DFT results

When chalcopyrite SnMgP2 is calculated with r2SCAN's harmonic phonons, and in part a learned potential's expansion of a structure that it relaxed and DFT didn't, the band-gap ZPR with r2SCAN phonons is -107 meV, the zero-point plus thermal band-gap renormalisation at 300 K (r²SCAN phonons) is -220 meV and the temperature derivative of the energy gap at T ≈ 300 K, with r²SCAN phonons is -0.566 meV/K.